1. boron arsenide, K diffusing interstitially, zinc-blende, 1+ charge state: CCSD(T) embedded in RPA+ (remark: The region's orbitals weren't clearly set apart from the rest in both structures, so the two regions may not be alike; this method missed its lab check) three-dimensional diffusion barrier 1.31 eV
2. MgTeSe (24.4% Se) in F$\bar{4}$3m, cubic, random solid solution: r²SCAN+rVV10 cell volume per atom 31 Å³/atom
3. monoclinic Br4 Nb1 O1 Tl1 in C2, monoclinic, neutral vacancy on the O sublattice, under oxygen-rich conditions: r²SCAN+rVV10 unrelaxed formation energy E$_{f}$ 6.06 eV, total moment difference (final − initial) 2 μB
4. triclinic Hf2 Mo1 O6(010) in P$\bar{1}$, triclinic, Hf termination above O, from the bulk band edges: HSE conduction band minimum below the vacuum level 4.5 eV
5. monoclinic Ag1 Ca1 La1 Te3 in P2$_{1}$/m, monoclinic, N replacing Te, Wyckoff position 2e (0.58, 0.25, 0.34), at the chemical potential limit most favorable to the defect: r²SCAN+rVV10 with HSE06 band edges (remark: further charges may be stable) defect formation energy at mid-gap 3.11 eV
6. Hf3N4 in C2/m, Al on Hf's site, site 4i at 0.23 0 0.73: HSE (-/3+) thermodynamic transition level above the valence band edge 0.70 eV, (-/3+) thermodynamic transition level below the conduction band edge 1.19 eV
7. orthorhombic ruthenium sesquisilicide in Pbcn, orthorhombic, P replacing Si, Wyckoff position 8d at (0.07, 0.21, 0.94): r²SCAN with HSE06 band edges (remark: further charges may be stable) (0/+) thermodynamic transition level above the valence band edge 1.09 eV, donor ionization energy (0/+) 0.01 eV
8. SrSi7N10 in Pc, Al on Si's site, site 2a at 0.1 0.38 0.36, in the growth that favours it most: r²SCAN with HSE06 band edges (remark: further charges may be stable) formation energy at the VBM for charge state 0 1.77 eV, formation energy at the VBM for charge state -1 3.06 eV